Simulation summary

## tantalum copper silicide (TaCuSi2) in No. 129
r2SCAN meta-GGA results
average QTAIM atomic volume of Ta: 14.1 Å3
average QTAIM atomic volume of Cu: 11.6 Å3
average QTAIM atomic volume of Si: 14.9 Å3

## intermetallic Ca3Ni8Sn in No. 160
r2SCAN meta-GGA results
average QTAIM atomic volume of Ca: 12.1 Å3
average QTAIM atomic volume of Ni: 14.9 Å3
average QTAIM atomic volume of Sn: 19.8 Å3

## CsK2B4PO10 in No. 2
r2SCAN meta-GGA results
average QTAIM atomic volume of Cs: 35.5 Å3
average QTAIM atomic volume of K: 20.1 Å3
average QTAIM atomic volume of B: 1.4 Å3
average QTAIM atomic volume of P: 2.9 Å3
average QTAIM atomic volume of O: 16.3 Å3

## Cu2SeS in P-4m2
r2SCAN meta-GGA results
average QTAIM atomic volume of Cu: 13.3 Å3
average QTAIM atomic volume of Se: 25.5 Å3
average QTAIM atomic volume of S: 22.4 Å3

## intermetallic TiNbSn4 in No. 140
r2SCAN meta-GGA results
average QTAIM atomic volume of Ti: 12.6 Å3
average QTAIM atomic volume of Nb: 17.5 Å3
average QTAIM atomic volume of Sn: 26.4 Å3

## C10H10AgF6N4PS in No. 18
r2SCAN+rVV10 results
average QTAIM atomic volume of F: 14.4 Å3

## Rb8In11 in R-3c
r2SCAN meta-GGA results
average QTAIM atomic volume of Rb: 36.7 Å3
average QTAIM atomic volume of In: 46.3 Å3

## intermetallic Li4RhIn in No. 11
r2SCAN meta-GGA results
average QTAIM atomic volume of Li: 3.7 Å3
average QTAIM atomic volume of Rh: 39.0 Å3
average QTAIM atomic volume of In: 38.8 Å3

## calcium manganese tungsten nitride (Ca2MnWN4) in No. 31
r2SCAN meta-GGA results
average QTAIM atomic volume of Ca: 13.1 Å3
average QTAIM atomic volume of Mn: 13.0 Å3
average QTAIM atomic volume of W: 12.7 Å3
average QTAIM atomic volume of N: 17.6 Å3

## C10H16N10S2Zn in C2/c
r2SCAN+rVV10 results
average QTAIM atomic volume of Zn: 10.9 Å3
average QTAIM atomic volume of C: 9.3 Å3
average QTAIM atomic volume of N: 14.7 Å3
average QTAIM atomic volume of H: 5.8 Å3
average QTAIM atomic volume of S: 34.2 Å3

## Rb2LiUTe4 in P2/m
r2SCAN+rVV10 results
average QTAIM atomic volume of Rb: 29.9 Å3
average QTAIM atomic volume of Li: 4.4 Å3
average QTAIM atomic volume of U: 22.3 Å3
average QTAIM atomic volume of Te: 50.4 Å3

## sodium lithium bismuth chloride (Na2LiBiCl6) in No. 146
r2SCAN+rVV10 results
average QTAIM atomic volume of Na: 9.2 Å3
average QTAIM atomic volume of Li: 3.9 Å3
average QTAIM atomic volume of Bi: 20.3 Å3
average QTAIM atomic volume of Cl: 33.5 Å3

## K2CeBr2Cl4 in No. 12
r2SCAN+rVV10 results
average QTAIM atomic volume of K: 22.8 Å3
average QTAIM atomic volume of Ce: 17.7 Å3
average QTAIM atomic volume of Br: 40.1 Å3
average QTAIM atomic volume of Cl: 34.3 Å3

## C8H10N2O2 in No. 4
r2SCAN+rVV10 results
average QTAIM atomic volume of C: 9.8 Å3
average QTAIM atomic volume of H: 5.5 Å3
average QTAIM atomic volume of O: 15.0 Å3
average QTAIM atomic volume of N: 13.7 Å3

## barium magnesium manganese sulfide (BaMgMnS3) in No. 63
r2SCAN meta-GGA results
average QTAIM atomic volume of Ba: 26.2 Å3
average QTAIM atomic volume of Mg: 5.9 Å3
average QTAIM atomic volume of Mn: 12.2 Å3
average QTAIM atomic volume of S: 30.6 Å3

## PbMgCd2F8 in P2/m
r2SCAN meta-GGA results
average QTAIM atomic volume of Pb: 21.8 Å3
average QTAIM atomic volume of Mg: 4.6 Å3
average QTAIM atomic volume of Cd: 14.8 Å3
average QTAIM atomic volume of F: 15.4 Å3